First-principles data

Task: estimate the DD-r²SCAN result for a substitutional rhodium impurity at the titanium site in rutile titania [P42/mnm] (M_tot = 3 μ_B at q = +2, M_tot = 2 μ_B at q = +1) (remark: depends on the cell's size; the host also self-traps holes; such values missed their lab check).
Answer: vertical photoionization energy (hole release from charge +2) 1.33 eV

Task: estimate the LC-ωPBE result for germanium dangling bond with two Ge neighbors and one O neighbor, near the interface between Ge(001) and HfO2 (0.4 Å into the Ge from interface 2, the lower (001) face of Ge against HfO2, total charge 0, reaction: Ge• + H2O → Ge-OH + H) (remark: one path at one site in one model; the start was held apart, and is no minimum; the released atom ends up bonded, not free; may include a change elsewhere in the stack; the path dips below its start; not checked against measurements).
Answer: reaction energy (final less initial state) 0.32 eV

Task: estimate the HSE06 on r²SCAN+rVV10 geometries result for antipolar orthorhombic (Pbca) ZrO2 with Lu on 6.25% of the cation sites and compensating vacancies on 1.56% of the O sites (clamped to the polar phase's (111) plane at +2% biaxial strain, in its own lowest orientation, one quasi-random Zr30Lu2O63 cell) (remark: not checked against measurements).
Answer: highest filled level relative to the polar Pca21 film's (aligned at the anions) -0.07 eV and lowest empty level relative to the polar Pca21 film's (aligned at the anions) 0.07 eV

Task: estimate the DFT-PBEsol result for the band of the Hf-Cl stretch of Cl bonded to Hf (the lower in wavenumber of 2 such; one mode per cell) at the reacting site after the step Ta-O-H* + HfCl4 → Ta-O-HfCl3* + HCl (earlier: TaCl5 binds at O-H and loses Cl as HCl, then H2O replaces the grafted group's Cl with OH, releasing HCl (four times)) on (101) surface of α-cristobalite SiO2 with 4.9 Q³ silanols/nm² (1.6 nm² per periodic cell) (remark: the product may have lower forms).
Answer: mean length of the stretching bonds 2.422 Å

Q: What does HSE06-D3(BJ)//r²SCAN+rVV10 give for the reaction N-AlMeCl* + N → N-AlCl(CH2)* + NH (hydrogen abstraction by a radical; following N-H* + AlMe2Cl → N-AlMeCl* + CH4; the grafted Al is bonded to one N and one NH2 of the surface) on (10-10) face of AlN with all outermost Al singly NH2-terminated and all outermost N singly H-terminated (A_cell = 0.93 nm²)?
A: The calculated gap of the thin slab with its surface states (before the step) is 4.94 eV, the highest occupied level of the slab (before the step, relative to vacuum) is -6.44 eV, the lowest unoccupied level of the slab (before the step, relative to vacuum) is -1.50 eV, the calculated gap of the thin slab with its surface states (after the step, with any gaseous product gone) is 3.68 eV, the highest occupied level of the slab (after the step, with any gaseous product gone, relative to vacuum) is -6.13 eV and the lowest unoccupied level of the slab (after the step, with any gaseous product gone, relative to vacuum) is -2.45 eV.

Task: estimate the DFT-r2SCAN result for a Ga atom (bonded to 4 O; 3.67 Å from the defect) at an O vacancy holding two H (charge 0; as two H on metals; the missing O was bonded to 2 In and 2 Zn; nearest metals In at 2.0 Å, Zn at 2.1 Å, Zn at 2.2 Å, In at 2.9 Å and Ga at 3.1 Å) in a-InGaZnO (In:Ga:Zn = 1:1:4) (remark: not checked against measurements; a learned potential made the glass; with the core hole its sign may differ).
Answer: initial-state Ga 1s binding-energy shift (relative to its element's mean in the defect-free film) 0.04 eV and initial-state Ga 1s binding-energy shift (relative to the same atom without the defect) -0.14 eV

Task: estimate the DFT-PBEsol result for the band of the bend of OH bonded to two Hf (the highest in wavenumber of 5 such; one mode per cell) at the reacting site after the step O-H* + TiCl4 → O-TiCl3* + HCl on hydroxylated m-HfO2(-111) (2.3 terminal OH and 2.3 μ-OH per nm²) (1.3 nm² per periodic cell) (remark: such values missed their lab check in r2SCAN+rVV10; the product may have lower forms).
Answer: harmonic wavenumber 1139 cm-1

Q: What does HSE06 on r²SCAN geometries give for an In atom (bonded to 5 O at 2.09 to 2.24 Å) in amorphous InZnO_x (In/Zn = 2/1) (pristine structure from quench run 5) (remark: such values missed their lab check, which had only other elements; a learned potential made the glass)?
A: The quadrupole coupling C_Q of ¹¹⁵In is 198 MHz.